Calculated properties

r2SCAN+U predicts that Ni16Si7PoO32 (P-43m) has a formation energy of -1.92 eV/atom.

r2SCAN predicts that Sc2Pd8Si3As2 (Cmce, no. 64) has a formation energy of -0.84 eV/atom.

r2SCANh predicts that GaAl(BO3)2 (R-3) has a formation energy of -2.68 eV/atom.

revTPSS gives Pt2Be2Zn intermetallic (P4/mbm, no. 127) a formation energy of -0.60 eV/atom.